Calculated properties

[optB88-vdW//rev-vdW-DF2] (CH₃)₃CNH₂(ads) → CH₃C(CH₂)(CH₃)NH₂(ads) + H(ads) on Ru(0001) with 1.3 nm⁻² of preadsorbed 2,4-dimethylpentadienyl, 1.59 nm² cell, dmpd: 2,4-dimethylpentadienyl (remark: the same calculation in rev-vdW-DF2 missed its lab check on clean surfaces' barriers; any barrier to entering the layer is left out): transition-state energy referenced to the vapour-phase reactant = -0.53 eV
[rev-vdW-DF2] HCHO(ads) → HCO(ads) + H(ads) on Mo(110) at a CH₂CHCHCH₂ precoverage of 1.8 nm⁻², slab area 1.12 × 10⁻¹⁴ cm² per cell (remark: this method missed its lab check on clean surfaces' barriers; the layer has a lower arrangement that the search missed; any barrier to entering the layer is left out): transition-state energy referenced to the vapour-phase reactant = -2.04 eV
[r2SCAN+rVV10//rev-vdW-DF2] RhCl(PF₃)₂* dissociation to Rh(PF₃)₂* + Cl* on Cl/Rh(211) with an initial coverage of 5.6 Cl atoms/nm², slab area 1.78 × 10⁻¹⁴ cm² per cell (remark: the same calculation in rev-vdW-DF2 missed its lab check on clean surfaces' barriers; the saddle has no imaginary mode on a rigid slab; the slab's lower magnetic state isn't used): transition-state energy referenced to the vapour-phase reactant = -3.15 eV
[r2SCAN+rVV10//rev-vdW-DF2] the reaction HCHO* → HCO* + H* on Ir(111) precovered with 7.8 CO per nm², 1.03 nm² cell (remark: the same calculation in rev-vdW-DF2 missed its lab check on clean surfaces' barriers; the layer rearranges into a higher form than its reference, and a lower one may exist; any barrier to entering the layer is left out; the saddle is mainly another motion than the bond's breaking): transition-state energy referenced to the vapour-phase reactant = -0.81 eV